180° wall between polar domains on the (11-20) plane of wurtzite SiC, inversion domain boundary of armchair type, -2% equibiaxial strain ⊥ c; r2SCAN+rVV10; mean Si bond length inside a domain: 1.862 Å; mean bond length of Si at the wall: 1.851 Å; d_mean(Si) at the domain-wall-motion transition state: 1.845 Å